transition-state theory on optB88-vdW//r2SCAN+rVV10 predicts that the reaction PH3 → PH2* + H* (opening one of the surface's Si-Si bonds) on Si(110), with one H on each top Si atom (1.25 nm² cell, gas at 10 Pa) (remark: r2SCAN+rVV10 missed its lab check on sticking probabilities) has an Arrhenius activation energy Ea with the adsorbed state as initial state, T = 250 °C of 1.83 eV, a log10(k/s⁻¹) from the adsorbed state at 250 °C of -6.7, a base-10 logarithm of the reverse rate coefficient in s⁻¹ at 250 °C of -1.5 and a log10 of the site-normalized forward reaction rate in s⁻¹ at 250 °C, treating the reaction as irreversible of -14.5.
DFT-r2SCAN predicts that an O atom (bonded to 2 Ga and 1 Zn; 2.44 Å from the defect) at interstitial H (charge +1; as a hydroxyl; nearest metals In at 2.6 Å, Ga at 2.6 Å, In at 3.0 Å, Ga at 3.0 Å and Zn at 3.5 Å) in amorphous InGaZnO₄ with a low mass density of 5.53 g cm⁻³ (remark: not checked against measurements; a learned potential made the glass; includes a lasting rearrangement of the glass; without the cell's charged background, about 0.2 eV higher per unit of positive charge; with the core hole its sign may differ) has an O 1s XPS binding energy shift (initial-state approximation) referenced to the mean of all O sites in the defect-free film of -0.54 eV and an initial-state contribution to the O 1s binding energy shift, referenced to the same atom with no defect present of -0.70 eV.
TASK on r2SCAN+rVV10 geometries gives 2H-WSe₂ (P63/mmc) with a substitutional As_Se density of 3.2×10²⁰ cm⁻³ (1% of the Se sublattice) (bulk layered material, ordered neutral dopants, lattice constants fixed at pristine r2SCAN+rVV10 values, SOC neglected) (remark: not checked against measurements) an E_VBM − EF (pristine host, rigid bands, equal hole concentration) of 0.210 eV and a DOS at the Fermi level in the rigid-band approximation (undoped host, same hole density) of 2.4e+21 per eV per cm³.
DFT-r2SCAN predicts that wurtzite GaN with B on 4.17% of the cation sites ((0001) film at -3% biaxial strain, one quasi-random Ga46B2N48 cell, single domain) (remark: the same calculation in r2SCAN+rVV10 missed its lab check) has a piezoelectric modulus d33,f of a laterally clamped film along the surface normal of 0.69 pm/V.
ωB97M-V/C-PCM//B3LYP-D4 predicts that the aqueous cleavage of the Zn-O bond of Zn(OH)(H2O)2-OSn(OH)3 (a cluster model of an oxide of In, Ga, Zn or Sn, such as IGZO or ITO) by oxalic acid (plus 3 explicit H2O, etchant conc. 1 M, route beginning with attachment of the incoming group to the metal) (remark: this method missed its lab check; the vibrations don't confirm a saddle; the metal has fewer neighbors than in many solids, so may react far more easily than its film; the metal may hold too few waters; ωB97M-V's barriers on metals are below measured ones; forms with a further bridge, which can be much lower, were left out) has an overall free-energy barrier ΔG‡ (25 °C, largest climb from the reactants or any earlier minimum) of 50.1 kJ mol⁻¹ and a log10 k (Eyring, per bond, k in s⁻¹, 25 °C, 1 M etchant) of 4.0.
RPBE predicts that AlB2-type ScB2 [P6/mmm] (remark: not checked against measurements) has a product of bulk resistivity and electron mean free path for current along a, with constant mean free path of 9.68 ×10⁻¹⁶ Ω m², a ρλ along the c axis at constant λ of 11.5 ×10⁻¹⁶ Ω m² and a (ρ₀λ)_avg, average over transport directions, constant mean free path of 10.2 ×10⁻¹⁶ Ω m².
CCSD(T)//ωB97X-D3(BJ) predicts that the gas-phase ion-pair dissociation e⁻ + ZrH₂ → ZrH⁺ + H⁻ + e⁻ (remark: not checked against measurements) has a minimum energy thermochemically required for the reaction at 0 K of 8.91 eV.
transition-state theory on ωB97M-V//r2SCAN+rVV10 gives pentakis(dimethylamido)tantalum adsorbed on a full inhibitor layer of (dimethylamino)trimethylsilane (bound by SiMe3(NMe2) + H* → SiC3H9* + C2H7N; 2.8 per nm²), less one molecule per cell, on a-SiO₂ (4.1 OH/nm²) (A = 1.45 nm² per cell) (remark: not checked against measurements; one patch of a glass that a learned potential made; the slab has a lower form; with estimated vibrations) a 150 °C rate constant for desorption as the intact molecule, as log10(k/s⁻¹) of 11.2 and a 250 °C rate constant for desorption as the intact molecule, as log10(k/s⁻¹) of 12.8.
DFT-r2SCAN predicts that Ge on Si's site at the coherent twin boundary on (111) in SiC [F-43m] (a rotation twin, charge 0) has a Bader charge of Ge at the site nearest the fault plane of 1.54 e, a shortest interatomic distance from Ge at the site adjacent to the fault plane (closest site) of 1.957 Å, a Q_Bader(Ge), far from the fault of 1.54 e, a Ge nearest-neighbour distance far from the fault plane of 1.956 Å and a relaxation volume at a bulk-like site far from the fault plane of 3.0 Å^3.
B2GP-PLYP-D3(BJ)//ωB97X-D3(BJ) gives Br atom loss from gaseous AlFBr to form AlF (remark: not checked against measurements) a BDE at 0 K of 2.24 eV.
B2GP-PLYP-D3(BJ)//ωB97X-D3(BJ) predicts that gaseous W(NtBu)2(NMe2)2 (name: bis(tert-butylimido)bis(dimethylamido)tungsten (BTBMW)) (remark: not checked against measurements) has an adiabatic ionization energy of 7.11 eV, an adiabatic electron affinity of -0.22 eV and a vertical detachment energy of the anion of 0.79 eV.
rev-vdW-DF2//r2SCAN+rVV10 gives SiMe4 adsorbed on bare monoclinic ZrO2(-111) (molecular adsorption, coverage 0.75 nm⁻²) (remark: not checked against measurements) an adsorption energy (negative if bound) of -0.52 eV.
DFT-r2SCAN gives the complex formed by carbon substituting for oxygen and carbon substituting for oxygen (C(O)–C(O)) in monoclinic hafnium oxide [P2₁/c] (charge +2, at a 3-fold site of O, C1 symmetry, atom: the other of the defect's two C, with 1 C and 3 Hf as neighbours) an Einstein wavenumber ν̃_E in the stiffest direction with the remaining atoms held fixed of 1376 cm⁻¹, a middle principal Einstein frequency of the atom with the rest of the lattice held fixed of 462 cm⁻¹ and an Einstein wavenumber along the softest principal axis (all other atoms fixed) of 391 cm⁻¹.
LC-ωPBE-D3(BJ)/SMD//B3LYP-D4 with no outer waters predicts that the aqueous conversion of [Cu(C7H4O3)(H2O)4] (octahedral, doublet, ligand bound by 1 carboxyl O and 1 phenolic O) to [Cu(C7H4O3)(H2O)2] (square planar, doublet, ligand bound by 1 carboxyl O and 1 phenolic O) (balanced by liquid water; ligand, in any protonation state: salicylate) (remark: not checked against measurements) has a standard-state Gibbs free energy change (25 °C) of -9.5 kJ mol⁻¹.
rev-vdW-DF2 gives loss of one N atom from adsorbed CH₂N to the surface, forming CH₂* and N*, on Si-terminated Mo₃Si(110) (remark: not checked against measurements) a reaction energy with each species adsorbed separately of 0.39 eV.
RPBE on rescaled PBEsol geometries predicts that a free-standing 2.94 nm thick (111) film of Pt [Fm-3m] (13 atomic layers) has an electronic density of states at the Fermi energy, N(EF) of 2.31 states/(eV atom).